DFT results

Compound & Symmetry & System & Theory & Remark & Result \\
\hline
ordered Sc$_{0.75}$Al$_{0.25}$N & Pmmm & -0.75% biaxial strain in the (100) plane & r2SCAN & - & lowest zone-center optical phonon frequency (negative if imaginary) 43.12 1/cm \\
ZrHfO4 & P21/c & - & r2SCAN & without LO-TO splitting & highest optical phonon frequency at Γ 790 1/cm \\